First-principles data

MgRuCo$_2$C (P4/mmm), (001)-plane biaxial strain: +3%
functional: GGA-PBEsol
lattice parameter along the a axis: 3.888 Å
c-axis lattice parameter: 3.927 Å
density: 7.139 g/cm³
mean nearest-neighbor separation: 2.109 Å
shortest Ru nearest-neighbour distance: 1.964 Å
maximum first-shell bond length around ruthenium: 1.964 Å

CoNi$_2$In$_3$ (P-3m1)
functional: r²SCAN
DOS within ~0.2 eV of E$_F$: 0.386 states/eV per atom
spin polarization near the Fermi level: -24.15 %
maximum site-projected spin moment: 1.538 Bohr magnetons